Calculated properties

formula	symmetry	system	functional	result	measured
CuIn5	P4/mmm	-4.5% biaxial strain in the (100) plane	AM05	density of states within about 0.2 eV of the Fermi level 0.413 states/eV per atom	-
ZnSiO3	Amm2, no. 38	-	SOGGA	bulk modulus 110 GPa	ZnSiO3 (high-pressure P21/c clinopyroxene): bulk modulus 68 GPa (K0 of high-pressure phase)